Simulation summary

Within HSE06, K2Ca2SbP (P4mm, No. 99) is found to have a calculated bandgap of 2.2 eV.